formula	space group	system	functional	refractive index at 589 nm on HSE06's bands	birefringence at 589 nm on HSE06's bands
Sr<sub>3</sub>GeO	Pnma, no. 62	wavelength: 589	HSE	3.47	0.067
β-germanium nitride	-	wavelength: 589	HSE	2.09	0.029